Calculated properties

With HISS, we obtain for Ge_2O≡Ge dangling bond near the Ge(001)/Al2O3 interface (0.9 Å into the Ge from interface 1, the upper (001) face of Ge against Al2O3, total charge +1, reaction: Ge-H + H on an anion → bare Ge + H2) (remark: one path at one site in one model; the bonds that change differ from those named; not checked against measurements) an E_rel of the initial state (ref. neutral DB alone, H2(g) and one hole at the Ge VB edge) of -1.54 eV and a transition-state energy E_TS referenced to an isolated neutral DB, H2(g) and a hole at the germanium valence band edge of 0.55 eV.

With HSE06, we obtain for the •Ge≡Ge3 defect near the GeO2/Ge(001) interface (1.5 Å into the Ge from interface 2, total charge +1, reaction: Ge-H + H on an anion → bare Ge + H2) (remark: one path at one site in one model; the reactants have a lower arrangement; not checked against measurements) an E_rel of the initial state (ref. neutral DB alone, H2(g) and one hole at the Ge VB edge) of -0.32 eV.

With r2SCAN, we obtain for the •Ge≡Ge3 defect near the HfO2/Ge(001) interface (0.7 Å into the Ge from interface 2, the lower (001) face of Ge against HfO2, total charge +1, reaction: Ge-H + H on an anion → bare Ge + H2) (remark: one path at one site in one model; the H2 is bound to the site; not checked against measurements) an E_rel of the initial state (ref. neutral DB alone, H2(g) and one hole at the Ge VB edge) of -1.82 eV.

With HSE06, we obtain for a Si dangling bond (backed by two O and one Ge) near the interface of SiO2 on Ge(001) (1.1 Å into the amorphous SiO2 from interface 2, total charge +1, reaction: Si-H + H on an anion → bare Si + H2) (remark: one path at one site in one model; the bonds that change differ from those named; the reactants have a lower arrangement; this method missed its lab check) an E_rel of the initial state (ref. neutral DB alone, H2(g) and one hole at the Ge VB edge) of -0.64 eV.